Simulation summary

Task: estimate the r2SCAN-D4/SMD//B3LYP-D4 result for the oxidation of the Ge-H bond in the SiGe cluster model GeH(SiH3)F-H by aqueous peracetic acid (microsolvated by 3 additional H2O, c(etchant) = 1 mol/L, oxidation in multiple steps) (remark: this method missed its lab check; no saddle was found, so a constrained structure stands in for it).
Answer: Gibbs energy of the first transition state relative to the separated reactants (Ge-O forms, 25 °C) 26.5 kJ/mol

Task: estimate the r2SCAN-D4/SMD//B3LYP-D4 result for the reaction of H3O⁺(aq) with the SiO2 model cluster Si(OH)3-OSi(OH)3 that hydrolyzes the Si–O bond (1 further explicit water, etchant at 1 mol/L, associative path) (remark: this method missed its lab check; in ωB97M-V/SMD it lies below a neighboring minimum, so is no barrier from that side; with so few waters the separated reactants lie too high, so the etchant seems too reactive).
Answer: Gibbs energy of the first transition state relative to the separated reactants (Si-O forms and H transfer, 25 °C) 71.5 kJ/mol

Q: What does r2SCAN-D4/SMD//B3LYP-D4 give for Si-H bond cleavage in SiH2(GeH3)-H (SiGe cluster model) by aqueous HF (3 additional explicit water molecules, 1 M etchant, associative mechanism) (remark: this method missed its lab check; in ωB97M-V/SMD it lies below a neighboring minimum, so is no barrier from that side)?
A: The Gibbs energy of the first transition state relative to the separated reactants (Si-F forms and 2 H transfers, 25 °C) is 65.4 kJ/mol.

Q: What does r2SCAN-D4/SMD//B3LYP-D4 give for the aqueous-phase reaction of HF2⁻ with SiH2F-SiH3 (Si cluster model) that breaks the Si-Si bond (3 additional explicit water molecules, 1 M etchant, associative mechanism) (remark: this method missed its lab check; no saddle was found, so a constrained structure stands in for it)?
A: The Gibbs energy of the first transition state relative to the separated reactants (Si-F forms, 25 °C) is 28.5 kJ/mol.